First-principles data

We ran GGA-PBE on Hf2ZrTiCu4Si8 (space group I4mm, No. 107) and found that its alloy formation enthalpy from the P4mm parent compounds HfZrCu2Si4 and HfTiCu2Si4 is 9.073 meV per atom.